With DFT-PBE, we obtain for ordered Ga0.5Al0.5N (R3m, rhombohedral) (P = 0.5 GPa) a cell volume per atom of 11.2 Å³ per atom. Calculations on ThCr2Si2-type BaNi2As2 with DFT-PBEsol yield a cell volume per atom of 19.4 Å³ per atom.